First-principles data

When the (010) surface of PtGeTe (Pca21) is calculated with r²SCAN+rVV10, the surface energy per unit area is 0.8 J/m2.
When the (001) surface plane of B8 Ba23 Hg1 O24 Sb8 (Cm, monoclinic) is calculated with r2SCAN meta-GGA, the surface energy per unit area is 0.5 J/m2.
When the (103) surface plane of Al4 Cu1 Ge2 Na2 Pt1 (P4mm, tetragonal) is calculated with r2SCAN meta-GGA, the surface energy per unit area is 0.9 J/m2.
We ran r2SCAN meta-GGA on the (100) surface plane of Ba2 O6 Sr1 U1 (Fm-3m, cubic) (remark: perhaps lowered by a distortion) and found that its surface energy per unit area is 0.8 J/m2.